With LDA, we obtain for the (100) surface plane of AgLiS (Cmcm) (6.8 Å film) an electron affinity of 3.21 eV.

Calculations on the (11-20) surface plane of Al4P2AsSb (R3m) (10.0 Å film) with revPBE+D3(BJ) yield an electron affinity of 4.49 eV.

Calculations on the (101) surface plane of rutile GeO2 (P4_2/mnm) (9.7 Å film) with LDA yield an electron affinity of 6.21 eV.

Calculations on the (100) surface of TaVO5 (Pmn21) (3.8 Å film) with PBE yield an electron affinity of 4.72 eV.